- Hf2Al (space group I4/mcm): r²SCAN magnetic moment 0.0 μB/atom
- chalcopyrite CuTlS2 (space group I-42d, #122): r2SCAN+rVV10 magnetic moment 0.0 μB/atom
- SmAlO3 (samarium orthoaluminate) (space group Pnma, #62): r2SCAN+rVV10 (remark: 4f moments left out) magnetic moment 0.0 μB/atom
- Zn11Ca (space group I4_1/amd, #141): r²SCAN magnetic moment 0.0 μB/atom